First-principles data

## YNiCuZn (space group R3m)
LDA results
remark: doubtful: it includes the strain energy of another functional's geometry
formation energy: -0.32 eV/atom

## Mg2La2Au2Si3Ge (space group C2)
PET-MAD-S 1.6 (machine-learned potential) results
formation energy: -0.71 eV/atom

## ZrNiSn (space group P63mc)
MACE-MPA-0 (machine-learned potential) results
formation energy: -0.63 eV/atom

## Bi2O2Te (space group I4/mmm)
MACE-MPA-0 (machine-learned potential) results
formation energy: -1.04 eV/atom

## HfSn3S6Se2 (space group C2/m)
PBEsol results
formation energy: -0.64 eV/atom

## Zr2Mo2CN3 (space group Cmmm)
PBEsol results
formation energy: -0.90 eV/atom

## LaInS2 (space group Amm2)
mBEEF results
formation energy: -1.56 eV/atom

## YAgZnAl2 (space group I4mm)
SCAN results
remark: doubtful: it includes the strain energy of another functional's geometry
formation energy: -0.49 eV/atom

## NbZnI4 (space group C2/m)
r2SCAN+D3(BJ) results
formation energy: -0.62 eV/atom

## RbTlO2 (space group R3m)
r2SCAN+rVV10 results
remark: doubtful: it includes the strain energy of another functional's geometry
formation energy: -1.20 eV/atom

## SrPtCu (space group P-6m2)
r²SCAN results
formation energy: -0.55 eV/atom

## YH2S2Cl (space group P21/m)
PBEsol results
formation energy: -1.22 eV/atom

## La4Pt2Zn3Ag3 (space group Fmm2)
PBEsol results
formation energy: -0.55 eV/atom

## Na6OSe2 (space group P-3m1)
SevenNet-l3i5+D3(BJ) (machine-learned potential) results
formation energy: -1.17 eV/atom

## Sn2GeSiO8 (space group C2/m)
LDA results
remark: doubtful: it includes the strain energy of another functional's geometry
formation energy: -2.13 eV/atom

## Mg2SeTe (space group P4/mmm)
WC results
remark: doubtful: it includes the strain energy of another functional's geometry
formation energy: -1.02 eV/atom

## In3P2Bi (space group I-4m2)
r2SCAN+D3(BJ) results
remark: doubtful: it includes the strain energy of another functional's geometry
formation energy: -0.18 eV/atom

## TiW2N3 (space group P63mc)
rSCAN results
remark: doubtful: it includes the strain energy of another functional's geometry
formation energy: -0.63 eV/atom

## Ba3CaFe2Se9 (space group P3m1)
HSE06 results
remark: not the ground state
formation energy: -1.15 eV/atom

## In2Au3As5 (space group R3m)
rev-vdW-DF2 results
remark: doubtful: it includes the strain energy of another functional's geometry
formation energy: 0.17 eV/atom

## Cu2InCoSe4 (space group I-42m)
PET-OMat-S (machine-learned potential) results
formation energy: -0.28 eV/atom

## ZrRuAg2 (space group P4/mmm)
vdW-DF-cx results
formation energy: -0.12 eV/atom

## Li2ZrF6 (space group P-31m)
r²SCAN results
formation energy: -3.69 eV/atom

## Mg2CoAg (space group P4/mmm)
LAK results
formation energy: 0.18 eV/atom